DFT results

When Cu2RuO5 [Cc] is calculated with DFT-r2SCAN, the formation energy from the elements is -0.80 eV/atom.